First-principles data

Compound & Symmetry & System & Method & Remark & Result \\
\hline
Cs2Li2ZrSe4 & C222 & - & optB88-vdW & - & ΔH$_{f}$ -1.54 eV atom⁻¹ \\
Ru$_{2}$NiCuAl$_{2}$ & #99 & under 10 GPa pressure & LAK & - & calculated bandgap energy 0.00 eV \\
LiAg$_{2}$TaSe$_{4}$ & #111 & - & PBEsol & - & incompressibility 18 GPa \\
Ru$_{3}$Co$_{5}$ & #25 & - & BEEF-vdW & doubtful: it includes the strain energy of another functional's geometry & ΔH$_{f}$ 0.15 eV atom⁻¹ \\